antimony triselenide (space group Pnma), 2D form, layer count 1
functional: rSCAN
remark: doubtful
effective mass of electrons: 0.16 m₀

SbAs3P3I3, sheet
functional: PBE
mean distance to the closest neighbouring atom: 2.590 Å
separation of the outermost nuclei along the surface normal: 6.210 Å
lattice parameter a: 3.679 Å
b-axis lattice constant: 9.420 Å
average bond length from As to its 3 closest atoms: 2.438 Å
average bond length from Sb to its 3 closest atoms: 2.919 Å

HfZrH$_4$(010) (space group C2/m), film 7.0 angstroms in thickness
functional: LDA
WF: 3.3 eV

zirconium nitride (space group I4/mmm), V$_{Zr}^{0}$, in-plane strain: -3% biaxial, plane: (001), cell size: 32 atoms, μ_Zr at the Zr-rich limit
functional: SevenNet-0 (machine-learned potential)
formation enthalpy: 2.6 eV